1. Na2MgSbI [P4/nmm]: HSE06 with spin-orbit coupling difference between the direct and fundamental band gaps (HSE06+SOC) 0.00 eV, decrease in the HSE06 bandgap on including SOC 0.18 eV
2. La47MgNi15N [Cm]: PBEsol total magnetic moment per atom 0.0 μB/atom
3. ordered Ba0.5Sr0.5Te [P4/mmm]: r²SCAN+rVV10 theoretical density 4.95 g/cm^3, E_compound − E_competing phases 24 meV atom⁻¹, atomization energy per atom 4.35 eV atom⁻¹
4. PrC12Br2 [C2/m]: r²SCAN+rVV10 V/N 14 Å³/atom
5. Li2Mg3Hg3SiS9 [Cm]: r2SCAN V/N 23 Å³/atom
6. Ga3F8 [I4/mmm]: DD-r²SCANH with spin-orbit coupling calculated electronic band gap 8.9 eV
7. MgHfSe3 [P6322]: HSE06 calculated electronic band gap 1.4 eV
8. La8CuTe7 [Fm-3m], (100) slab: RPBE (remark: on the La4CuTe3 side of (100), with the saddle 0.95 eV below the gas) dissociative adsorption barrier of gas-phase N2 (RPBE) 0.00 eV